Calculations on Sc2NiSi (scandium nickel silicide) in Amm2 with r²SCAN+rVV10, for the best-conducting or the mean polarisation (remark: above a zero of ε1 at 3.33 eV that is too damped to count) yield a lowest plasmon energy for the most conductive or the average polarisation of 15.16 eV.

With r²SCAN, for the best-conducting or the mean polarisation, we obtain for the Li-Pd-Al compound Li2PdAl in F-43m (wavelength: 633, thickness: 10) (remark: above a zero of ε1 at 4.18 eV that is too damped to count) a lowest plasmon energy for the most conductive or the average polarisation of 7.42 eV.